Calculations on CoZnTi4N2 (Amm2, orthorhombic) with r2SCAN yield a formation energy from the elements of -1.1 eV/atom.
Calculations on SrGeP (P4/nmm, tetragonal) with HSE06 yield a formation energy from the elements of -0.7 eV/atom.